Computed values

compound  system  theory  remark  O 1s binding energy shift with respect to the average in defect-free amorphous Al2O3 at 3–5.5 Å from the metal [eV]
amorphous Al2O3 between TiN(001) electrodes with 5.2 more O per nm²  O atom (bonded to 4 Al at 1.82 to 2.14 Å; 4.6 Å from the defect's centre; 4.0 Å into the amorphous Al2O3 from the electrode's outer plane) at an O vacancy (1.9 Å into the amorphous Al2O3 from the electrode's outer plane) in a stack  r²SCAN ΔSCF  atoms' shifts narrowly missed their lab check; one small model of the interface; the stack has a lower, rebuilt form; the shift's zero is unsure by a few tenths of an eV  0.85